{"compound": "ordered In₀.₅Ga₀.₅N", "space_group": "No. 160", "method": "DFT-PBEsol", "volume per atom [Å³/atom]": 13.4}